First-principles data

With HSE12s, we obtain for a neutral Sr vacancy in Sr2Zr2Sb2OF2 (space group I4/mmm) (36-atom cell) a mean density of states in a window of roughly ±0.4 eV centred on E_F of 0.238 states/eV per atom.
Calculations on trigonal NbFe8Al3 (space group No. 156) with r²SCAN yield a mean density of states in a window of roughly ±0.4 eV centred on E_F of 0.636 states/eV per atom, a spin polarization near E_F of -12.74 % and a largest atomic spin magnetic moment of 2.467 μB.
With r2SCAN+D3(BJ), we obtain for a neutral N vacancy (site 1 of 5) in Hf6Zr2C3N5 (space group Cm) (48-atom cell) a mean density of states in a window of roughly ±0.4 eV centred on E_F of 0.245 states/eV per atom.
With GGA-PBEsol, we obtain for a neutral Al self-interstitial in rhombohedral Sc4Pd2Al (space group No. 166) (28-atom cell) a mean density of states in a window of roughly ±0.4 eV centred on E_F of 0.847 states/eV per atom.